First-principles data

compound & symmetry & functional & remark & result \\
\hline
monoclinic Al2 Se3 & #9 & r2SCAN+rVV10 and r2SCAN & signs depend on the cell's orientation & piezoelectric stress coefficient (e31) -0.01 C/m²; piezoelectric stress coefficient (e32) 0.02 C/m²; piezoelectric stress coefficient (e33) 0.00 C/m²; piezoelectric stress coefficient (e35) 0.01 C/m² \\
škáchaite (CaCo(CO$_3$)$_2$) & - & r2SCAN+U and HSE06 & - & electronic permittivity 2.87; ionic permittivity 5.05; refractive index 1.69; birefringence 0.202; reflectance below the gap 0.066; electronic polarisability 9.83 Å³ per formula unit \\